Calculations on monoclinic Sr₃NiRu₂O₉ in C2/c with a test of r2SCAN's magnetic order (no splitting calculated) yield an average altermagnetic spin splitting (HSE06) of 0.000 eV. With a study of an altermagnet's splitting in HSE06 (with r2SCAN+U's k-mesh correction), we obtain for orthorhombic Sr₂MnAlO₅ in Ima2 an average altermagnetic spin splitting (HSE06) of 0.013 eV. With a test of r2SCAN's magnetic order (no splitting calculated), we obtain for monoclinic Ca₂PtRhO₆ in P2₁/m an average altermagnetic spin splitting (HSE06) of 0.000 eV. With a test of r2SCAN's magnetic order (no splitting calculated), we obtain for double perovskite Dy₂CoTiO₆ an average altermagnetic spin splitting (HSE06) of 0.000 eV. Calculations on orthorhombic VO₂ (vanadium dioxide) in Pmn2₁ with a test of r2SCAN+U's magnetic order (no splitting calculated) yield an average altermagnetic spin splitting (HSE06) of 0.000 eV. Calculations on NaNiF3 in Cmcm with a study of an altermagnet's splitting in HSE06 (with r2SCAN+U's k-mesh correction) (remark: from a coarse k-mesh) yield an average altermagnetic spin splitting (HSE06) of 0.003 eV. With a test of r2SCAN+U's magnetic order (no splitting calculated), we obtain for magnesiochromite (magnesium chromite) an average altermagnetic spin splitting (HSE06) of 0.000 eV. With a study of an altermagnet's splitting in HSE06 (with r2SCAN+rVV10's k-mesh correction), we obtain for monoclinic CuMnCl₄ in P2₁/c (remark: from a coarse k-mesh) an average altermagnetic spin splitting (HSE06) of 0.065 eV. Calculations on monoclinic Sr₂TbRuO₆ in P2₁/c with a study of an altermagnet's splitting in HSE06 (with r2SCAN's k-mesh correction) (remark: from a coarse k-mesh) yield an average altermagnetic spin splitting (HSE06) of 0.019 eV. With a test of r2SCAN's magnetic order (no splitting calculated), we obtain for Na4CoO3 in Cc an average altermagnetic spin splitting (HSE06) of 0.000 eV. Calculations on monoclinic NiRhVO₅ in C2/c with a study of an altermagnet's splitting in HSE06 (with r2SCAN+U's k-mesh correction) yield an average altermagnetic spin splitting (HSE06) of 0.069 eV. Calculations on tetragonal Mn₂GeSe₄ in P4̄2m with a test of r2SCAN's magnetic order (no splitting calculated) yield an average altermagnetic spin splitting (HSE06) of 0.000 eV. Calculations on tetragonal CsLiMn₂Sb₂ in I4mm with a study of an altermagnet's splitting in HSE06 (with r2SCAN's k-mesh correction) (remark: from a coarse k-mesh) yield an average altermagnetic spin splitting (HSE06) of 0.083 eV. With a study of an altermagnet's splitting in HSE06 (with r2SCAN's k-mesh correction), we obtain for Ba4Cu3FeO8 in P42/mmc (remark: from a coarse k-mesh) an average altermagnetic spin splitting (HSE06) of 0.030 eV. Calculations on CuMn2F6 in P21/c with a study of an altermagnet's splitting in HSE06 (with r2SCAN+U's k-mesh correction) (remark: from a coarse k-mesh) yield an average altermagnetic spin splitting (HSE06) of 0.061 eV. Calculations on orthorhombic Cs₂Mn₄Sb₃H in Amm2 with a test of r2SCAN+rVV10's magnetic order (no splitting calculated) yield an average altermagnetic spin splitting (HSE06) of 0.000 eV. Calculations on monoclinic RuNbO₄ in Pc with a study of an altermagnet's splitting in HSE06 (with r2SCAN's k-mesh correction) yield an average altermagnetic spin splitting (HSE06) of 0.100 eV. With a test of r2SCAN's magnetic order (no splitting calculated), we obtain for tetragonal SrCuF₄ in I4/mcm an average altermagnetic spin splitting (HSE06) of 0.000 eV. With a study of an altermagnet's splitting in HSE06 (with r2SCAN+U's k-mesh correction), we obtain for tetragonal Ni₂VO₄F in I4₁/amd an average altermagnetic spin splitting (HSE06) of 0.072 eV. With a study of an altermagnet's splitting in HSE06 (with r2SCAN+U's k-mesh correction), we obtain for rhodochrosite (manganese carbonate) (remark: from a coarse k-mesh) an average altermagnetic spin splitting (HSE06) of 0.017 eV. Calculations on monoclinic WCl₄ (tungsten tetrachloride) in P2₁/c with a test of r2SCAN+rVV10's magnetic order (no splitting calculated) yield an average altermagnetic spin splitting (HSE06) of 0.000 eV. Calculations on monoclinic AgMnF₄ in P2₁/c with a test of r2SCAN's magnetic order (no splitting calculated) yield an average altermagnetic spin splitting (HSE06) of 0.000 eV. Calculations on orthorhombic TlMnCl₃ (thallium manganese chloride) in Pnma with a study of an altermagnet's splitting in HSE06 (with r2SCAN+U+rVV10's k-mesh correction) yield an average altermagnetic spin splitting (HSE06) of 0.007 eV. With a study of an altermagnet's splitting in HSE06 (with r2SCAN's k-mesh correction), we obtain for NaMoClF3 in Cc an average altermagnetic spin splitting (HSE06) of 0.015 eV. With a study of an altermagnet's splitting in HSE06 (with r2SCAN's k-mesh correction), we obtain for tetragonal Ba₄Cu₂HgZnO₈ in I4/mmm (remark: from a coarse k-mesh) an average altermagnetic spin splitting (HSE06) of 0.079 eV. Calculations on orthorhombic MgMnS₂ in Pmma with a test of r2SCAN+rVV10's magnetic order (no splitting calculated) yield an average altermagnetic spin splitting (HSE06) of 0.000 eV. Calculations on tetragonal Mg₄Co₂PtO₈ in I4/mmm with a study of an altermagnet's splitting in HSE06 (with r2SCAN+U's k-mesh correction) (remark: from a coarse k-mesh) yield an average altermagnetic spin splitting (HSE06) of 0.062 eV. Calculations on tetragonal V₃O₂F₄ in P4₂/mnm with a test of r2SCAN's magnetic order (no splitting calculated) yield an average altermagnetic spin splitting (HSE06) of 0.000 eV. With a study of an altermagnet's splitting in HSE06 (with r2SCAN+rVV10's k-mesh correction), we obtain for orthorhombic TlCuFe₂Te₄ in Fmm2 (remark: from a coarse k-mesh) an average altermagnetic spin splitting (HSE06) of 0.055 eV. With a study of an altermagnet's splitting in HSE06 (with r2SCAN+U's k-mesh correction), we obtain for tetragonal Ni₂(AsO₄)F in I4₁/amd an average altermagnetic spin splitting (HSE06) of 0.074 eV. Calculations on tetragonal LiCuMnSe₂ in I4̄ with a study of an altermagnet's splitting in HSE06 (with r2SCAN's k-mesh correction) (remark: from a coarse k-mesh) yield an average altermagnetic spin splitting (HSE06) of 0.109 eV. With a test of r2SCAN's magnetic order (no splitting calculated), we obtain for monoclinic CuCl₂ (copper(II) chloride) in C2/c an average altermagnetic spin splitting (HSE06) of 0.000 eV.